Simulation summary

Within HSE, the (100) facet of hafnium oxide (HfO₂) (Pbcn) (9.8 Å slab) is found to have a specific surface energy of 1.9 J m-2.